Simulation summary

## m-hafnium oxide, ruthenium interstitial defect, charge +1, spin 1/2, about Ci symmetry, nucleus: Hf with 7 O at 2.03 to 2.28 Å, 3.3 Å from the atom with the most spin, mean of 2 alike
HSE06 results
remark: hardly checked against measurements for such a metal; the isotropic part lacks core polarization
¹⁷⁷Hf Fermi contact hyperfine interaction: -1.22 MHz
¹⁷⁷Hf anisotropic hyperfine parameter b (A∥ = a + 2b): -0.07 MHz

## interstitial C near the SiO<sub>2</sub>/4H-SiC interfaces on both polar faces, depth 0.5 Å in 4H-SiC, interface 1, (0001) Si-face 4H-SiC against SiO<sub>2</sub>, 2 C + 1 Si coordinated (charge +2), 1 C + 3 Si coordinated (charge -2)
HSE06 results
remark: one site in one model; this method missed its lab check
effective correlation energy U_eff at charge state +1: 0.50 eV

## Ta at the Σ7 (321)[-111] symmetric tilt grain boundary in bcc Mo, substituting for Mo, 5.38 solute atoms per nm²
r2SCAN + Landauer transport results
remark: this method missed its lab check on pure metals' clean boundaries; the solute changed the boundary's structure; may not be converged
additional specific resistance due to the solute: 0.113 fΩ m²
resistance-area product: 0.879 fΩ m²
mean electron reflection probability: 51.2 %
G/A (Landauer): 0.5818 ×10¹⁵ S/m²

## gaseous PH(SiH3)⁻, singlet, anion of: hydrido(silyl)phosphorus
ωB97X-D3(BJ) results
ZPVE: 0.874 eV
minimum harmonic frequency ω<sub>min</sub>: 214 1/cm
ω<sub>max</sub> (harmonic): 2344 1/cm

## polar orthorhombic HfO<sub>2</sub> (space group 29) with cation-site Sc at 6.25% and compensating O vacancies on 1.56% of the O sublattice, Hf<sub>30</sub>Sc<sub>2</sub>O<sub>63</sub> SQS (one configuration), (001) film, in-plane strain +2% biaxial, single domain, long axis labelled 1, polarization axis labelled 3 with its sense taken from the fluorite parent
r2SCAN+rVV10 results
remark: not checked against measurements
piezoelectric modulus e<sub>33</sub>: -1.88 C/m²
piezoelectric modulus e<sub>31</sub>: -2.64 C/m²
piezoelectric modulus e<sub>32</sub>: -1.65 C/m²
piezoelectric modulus e<sub>15</sub>: -0.51 C/m²
piezoelectric modulus e<sub>24</sub>: 0.42 C/m²

## water-solvated [Ga(HO<sub>2</sub>)<sub>3</sub>(H<sub>2</sub>O)<sub>2</sub>] complex, trigonal bipyramidal, singlet, ligand bound by 3 O, protonated at O ×3; ligand, in any protonation state: peroxide
B3LYP-D4/C-PCM with 12 explicit outer waters results
average Ga–O bond distance to the ligand: 1.908 Å
average Ga–O distance to the coordinated water molecules: 2.026 Å
number of hydrogen bonds donated to outer-sphere water molecules: 5
H-bond count with outer waters (solute as acceptor): 6

## gas-phase dissociation AlMe2(NMe3) → AlMe2 + NMe3
r2SCAN-D4//ωB97X-D3(BJ) results
remark: not checked against measurements
ΔE<sub>diss</sub>(0 K): 1.03 eV

## LuPt2Si2 in I4/mmm
r2SCAN results
remark: not checked against measurements; the lattice has imaginary phonons at 295 K in one or more functionals
resistivity–mean free path product for transport along a, constant-λ approximation: 12.7 ×10⁻¹⁶ Ω m²
ρλ along the c axis at constant λ: 9.21 ×10⁻¹⁶ Ω m²
ρλ averaged over directions at constant λ: 11.2 ×10⁻¹⁶ Ω m²